Crystal; System; Theory; Remark; Isotropic ²⁹Si hyperfine parameter A_iso [MHz]; ²⁹Si anisotropic hyperfine parameter b (with A∥ = a + 2b) [MHz]
diamond cubic Si; arsenic–zinc defect pair (As_Si–Zn_Si), charge 0, spin 1/2, about Cs symmetry, nucleus: Si with 4 Si at 2.36 to 2.37 Å, 2.36 Å from the atom with the most spin, mean of 2 alike; r²SCAN on HSE06 geometries; the isotropic part lacks core polarization; -10.8; -4.64